When YOs in P6_3/mmc is calculated with r²SCAN, the ρ_calc is 9.874 g/cm3, the mean NN distance is 2.701 Å, the unit cell dimension a is 4.743 Å, the c is 4.820 Å and the average distance from the Os site to its 2 nearest neighbors is 2.410 Å. We ran r²SCAN on Pt2Te in P63/mmc and found that its DOS near EF (about ±0.2 eV) is 0.455 states/eV per atom. When AgGaGeSe4 in I-4 (+2.4% [100] uniaxial strain, lateral dimensions fixed) is calculated with HSE, the calculated bandgap energy is 2.1 eV. When unstrained AgGaGeSe4 (tetragonal) is measured, the band gap is 2.27 eV. When ordered Zr0.25Ti0.75Si in Cm (+2% [100] uniaxial strain, lateral dimensions fixed) is calculated with MACE-MPA-0 (machine-learned potential), the wavenumber of the lowest-lying optical phonon at the Brillouin zone centre (negative if imaginary) is 128.1 1/cm.